Computed values

| compound | symmetry | theory | planar-surface αs [%] | −ε1/ε2 at 633 nm | reflectivity at 633 nm [%] |
|---|---|---|---|---|---|
| Sr3TlN | Pm-3m, #221 | r²SCAN | 66 | 0.00 | 25 |